DFT results

| Crystal | Symmetry | System | Method | Result |
|---|---|---|---|---|
| Sn<sub>6</sub>Cu<sub>4</sub>AuCo | C2/m | (100) surface plane, 6.2 Å thin film | hybrid DFT (HSE06) | density of states within about 0.2 eV of the Fermi level 0.369 states/eV per atom |
| AgMg<sub>2</sub>O<sub>6</sub>I | R3 | Zn-for-Ag substitution, 1 out of 4 | DFT (r2SCAN) | lattice constant a 5.289 Å; lattice constant c 14.54 Å; mean distance from the doped site to its 3 nearest neighbours 1.945 Å; change in volume per atom -0.445 % |